Compound, Space group, Theory, Bulk modulus [GPa]
AlGa3Sr, I4mm, DFT (r2SCAN), 58
C8H6BrIN2O3, P-1, r2SCAN+rVV10, 15
O8P2PtSr, C2/c, DFT (r2SCAN), 82
AuO8RbSe2, C2/m, DFT (r2SCAN), 25
TiV4Ga, Cmmm, DFT (r2SCAN), 125
C26H20Mn2N4O12P2, P-1, r2SCAN+rVV10, 19
CaGaMg3, P21/m, DFT (r2SCAN), 38
InNbZn2, P4/mmm, DFT (r2SCAN), 125
Sc2Ir3Zn, P-3m1, DFT (r2SCAN), 190
Ta2W, I4/mmm, DFT (r2SCAN), 234
ZrNiSi3, Cmmm, DFT (r2SCAN), 157
CaLu2O4, Fd-3m, DFT (r2SCAN), 130